Calculated properties

We ran r2SCAN on Ti-for-Ir substitution at the Σ5 (310)[001] symmetric tilt grain boundary in IrAl of CsCl type (on an Ir site at a distance of 2.1 Å from the grain boundary plane, 1 solute atom per 0.85 nm² of boundary) (remark: not checked against measurements) and found that its segregation energy from a substitutional site in bulk IrAl (negative if bound) is -0.24 eV.